Task: estimate the MACE-MPA-0 (machine-learned potential) result for a two-dimensional (2D) nanosheet of Sb₂Se₂Te (under an in-plane biaxial strain of +1.5%).
Answer: energy relative to the unstrained cell 2.781 meV/atom and mean in-plane stress, positive in tension 0.953 N/m

Q: What does PBE+D3(BJ) give for tantalum tungsten molybdenum selenide (TaWMo₂Se₈) [Cm] (+2.25% axial strain along [001] at fixed cross-section)?
A: The energy relative to the unstrained cell is 5.383 meV/atom and the uniaxial stress, positive in tension is 3.837 GPa.

Q: What does GGA-PBEsol give for indium gallium oxide (InGa₃O₆) [R3] (under biaxial strain of -2.4% in the (0001) plane, other dimensions fixed)?
A: The energy relative to the unstrained cell is 21.41 meV/atom and the mean in-plane stress, positive in tension is -13.91 GPa.

Task: estimate the GGA-PBE result for NaBaZrBiO₆ [P4/nmm] (-1.5% axial strain along [110] at fixed cross-section).
Answer: energy relative to the unstrained cell 3.175 meV/atom and uniaxial stress, positive in tension -4.307 GPa

Task: estimate the GFN1-xTB (tight binding) result for tin silicide (SnSi₃) [Pmn2₁] (+3.6% shear, axes [010] and [100]).
Answer: energy relative to the unstrained cell 2.114 meV/atom and shear stress 0.777 GPa

Q: What does CHGNet 0.3.0 (machine-learned potential) give for titanium molybdenum nitride (TiMoN₂) [P6̄m2] (ε_biax = -0.8% in the (0001) plane)?
A: The energy relative to the unstrained cell is 1.575 meV/atom and the mean in-plane stress, positive in tension is -3.519 GPa.

Task: estimate the DFT-LDA result for orthorhombic MgGeN₂ [Pna2₁] (ε_biax = +1% in the (100) plane).
Answer: energy relative to the unstrained cell 2.091 meV/atom and mean in-plane stress, positive in tension 2.989 GPa

Task: estimate the AM05 result for WMo [Cmmm] (+1.6% uniaxial strain along [001], other dimensions held) (remark: doubtful).
Answer: energy relative to the unstrained cell 6.076 meV/atom